Calculated properties

Within DFT (LDA), a (010)-cut slab of CrIrNi intermetallic (with a thickness of about 8 Å, orientation given in the ordered crystal's own axes) is found to have a work function of 5.36 eV. Within DFT-PBEsol, a (110) slab of Ti₃Ir intermetallic (Fm3̄m, cubic) (6.6 Å thick film) is found to have an electronic density of states near the Fermi level (within about 0.2 eV) of 1.486 states/eV per atom. Within SCAN+rVV10, a (001) slab of potassium gallium selenide KGaSe₂ (C2/c, monoclinic) (21.4 Å thick film) is found to have an electron affinity χ of 2.73 eV. Within r2SCAN+rVV10, the yttrium nickel selenide Y₂Ni₂Se (R3̄m, rhombohedral) (remark: doubtful: it includes the strain energy of another functional's geometry) is found to have a formation energy of -1.08 eV/atom.